First-principles data

rev-vdW-DF2 predicts that the reaction CuO* → Cu* + O* on Cu(111) (remark: this method puts whole depositions too far uphill) has a ΔE_rxn (species adsorbed separately) of -0.11 eV.

r²SCAN+rVV10 predicts that a 5-atom Au cluster on the bare GaN(10-10) surface (prior to any reaction with the substrate) (remark: this method missed its lab check; a larger cell may hold a lower, longer shape; the flat form isn't level) has an energy of the heaped or upright form less the flat-lying form of -0.35 eV.

HSE06-D3//r²SCAN+rVV10 gives WCl6 on fluorinated monoclinic HfO2(-111) with 18.3 F/nm² (molecular adsorbate, areal density 0.76 nm⁻²) (remark: not checked against measurements; the surface is metastable, as it has a lower form) a ΔE_ads (negative means binding) of -0.72 eV.

r²SCAN+rVV10 gives the reaction Si-CH3 + HF → Si-F + CH4 of one molecule with one Si-CH3 bond in hydrogenated amorphous silicon carbide (SiC:H) with 42% H (modelled as Si40C44H60) (at one 1.88 Å bond picked for a low transition state, with the attacked Si bonded to 2 C and 2 Si, and the leaving C to 3 H and 1 Si at angles of 108°, 109° and 114° to the bond) (remark: barely checked against measurements; the glass is a bond-switching model; probably about 0.2 eV too low, to judge by coupled cluster on molecules) a barrier height ΔE‡ relative to the infinitely separated molecule and glass of 1.19 eV and an ETS − E(lowest state of the molecule beside the bond) of 1.42 eV.

r²SCAN+rVV10 gives wurtzite-type GaN with boron substituted on 8.33% of the cation sites (film orientation (0001), +2% biaxial strain, single quasi-random Ga44B4N48 supercell, mono-domain) (remark: not checked against measurements) a piezoelectric coefficient e33 of 0.93 C/m2, a piezoelectric coefficient e31 of -0.19 C/m2, a piezoelectric coefficient e15 of -0.12 C/m2 and an effective piezoelectric stress coefficient e31,f of a clamped film of -0.42 C/m2.

PBE0-D3(BJ)/SMD//B3LYP-D4 with 12 explicit outer waters gives the aqueous equilibrium [NbO(OH)4(H2O)]⁻ + H4SiO4 ⇌ [NbO(H3SiO4)(OH)3(H2O)]⁻ + H2O (ligand, in any protonation state: silicate) (remark: not checked against measurements, and ωB97M-V/SMD's mean absolute error on binding constants is 1.8 log units) a log10 equilibrium constant (25 °C) of 2.2.

r²SCAN predicts that an O atom (neighbours Ga at 1.91 Å (which has 4 O), Zn at 1.97 Å (4 O), Zn at 2.03 Å (4 O), Zn at 2.03 Å (4 O)) in amorphous Ga-Zn oxide (Ga:Zn = 1:5) (defect-free, quenched sample 1) (remark: not checked against measurements; a learned potential made the glass) has an initial-state chemical shift of the O 1s binding energy from its mean in the defect-free film of 0.39 eV.

RPBE//r²SCAN+rVV10 predicts that the etch reaction ScF3(s) + H(Me2amd)(g) → ScF2(Me2amd)(g) + HF(g) (Me2amd = N,N'-dimethylacetamidinate) of bulk ScF3 (space group Pm-3m) (remark: only r2SCAN+rVV10 has a lab check's verdict) has an energy change of the overall reaction per etched atom of 2.57 eV.